PtPdGe2 in Pmn21, (010) surface, 5.8 Å film by GGA-PBE => avg. NN distance r_NN 2.522 Å, distance between the top and bottom atomic planes of the slab 4.887 Å, minimum atomic pair distance r_min 2.502 Å
HfFeSe in F-43m, (110) surface, 10.1 Å film by GGA-PBEsol (remark: doubtful) => avg. NN distance r_NN 2.413 Å, distance between the top and bottom atomic planes of the slab 8.167 Å, minimum atomic pair distance r_min 2.353 Å
orthorhombic Nb₂TiC₃(010) surface in Immm, t_film = 8.9 Å by GGA-PBE => avg. NN distance r_NN 2.130 Å, distance between the top and bottom atomic planes of the slab 6.740 Å, minimum atomic pair distance r_min 2.042 Å
Ni3Sb in Pmmn, (100) surface, 8.4 Å film by GGA-PBEsol => avg. NN distance r_NN 2.533 Å, distance between the top and bottom atomic planes of the slab 6.627 Å, minimum atomic pair distance r_min 2.507 Å
tetragonal ScAg₂(110) surface in I4/mmm, t_film = 7.6 Å by GGA-PBE => avg. NN distance r_NN 2.886 Å, distance between the top and bottom atomic planes of the slab 5.001 Å, minimum atomic pair distance r_min 2.877 Å
FeCoNi in C2/m, (100) surface, 17.8 Å film by DFT-LDA => avg. NN distance r_NN 2.390 Å, distance between the top and bottom atomic planes of the slab 15.85 Å, minimum atomic pair distance r_min 2.355 Å
orthorhombic Ti₂CN(010) surface in Pmmn, t_film = 8.5 Å by GGA-PBEsol => avg. NN distance r_NN 2.057 Å, distance between the top and bottom atomic planes of the slab 6.487 Å, minimum atomic pair distance r_min 1.968 Å
Bi3SbTe6 in Pm, sheet, 1 layer by PBE+D3(BJ) => avg. NN distance r_NN 3.056 Å, vertical distance between the top and bottom atoms 7.563 Å, unit-cell parameter a 4.319 Å, lattice constant b 7.493 Å
hexagonal Na₃P(0001) surface in P6₃/mmc, t_film = 17.7 Å by GGA-PBE => avg. NN distance r_NN 2.899 Å, distance between the top and bottom atomic planes of the slab 16.11 Å, minimum atomic pair distance r_min 2.869 Å
orthorhombic WSnTe₄(110) surface in Imma, t_film = 5.6 Å by r2SCAN meta-GGA => avg. NN distance r_NN 2.683 Å, distance between the top and bottom atomic planes of the slab 3.535 Å, minimum atomic pair distance r_min 2.562 Å
monoclinic RuIr₅(010) surface in C2/m, t_film = 12.1 Å by DFT-LDA => avg. NN distance r_NN 2.608 Å, distance between the top and bottom atomic planes of the slab 10.50 Å, minimum atomic pair distance r_min 2.568 Å
orthorhombic ordered W₀.₅Mo₀.₅Te₂ in Pmmn, 2D sheet, 1-layer-thick film by rev-vdW-DF2 => avg. NN distance r_NN 2.737 Å, vertical distance between the top and bottom atoms 3.639 Å, unit-cell parameter a 3.546 Å, lattice constant b 6.143 Å
wurtzite CdTe in P63mc, (11-20) surface, 11.5 Å film by r2SCAN meta-GGA => avg. NN distance r_NN 2.798 Å, distance between the top and bottom atomic planes of the slab 9.634 Å, minimum atomic pair distance r_min 2.760 Å
TiTaGe2Si2 in C2, (100) surface, 4.3 Å film by GGA-PBEsol => avg. NN distance r_NN 2.546 Å, distance between the top and bottom atomic planes of the slab 2.566 Å, minimum atomic pair distance r_min 2.464 Å
monoclinic Ga₄P₂AsSb(010) surface in Cm, t_film = 4.0 Å by GGA-PBEsol => avg. NN distance r_NN 2.350 Å, distance between the top and bottom atomic planes of the slab 3.186 Å, minimum atomic pair distance r_min 2.289 Å
orthorhombic SnSi₂CGe₂(100) surface in Imm2, t_film = 3.8 Å by GGA-PBE => avg. NN distance r_NN 2.057 Å, distance between the top and bottom atomic planes of the slab 3.030 Å, minimum atomic pair distance r_min 1.814 Å